Computed values

## trigonal Si$_{3}$SbBr (No. 156), interstitial H ($\mathrm{H_{i}}$)
the study of a defect (r2SCAN+rVV10, against HSE06's band edges) results
defect's formation energy in mid-gap, under the growth that favours it: 1.61 eV